First-principles data

* WPt8 (001) surface in I4/mmm, film thickness 3.9 Å: r2SCAN γ_surf 2.14 J/m^2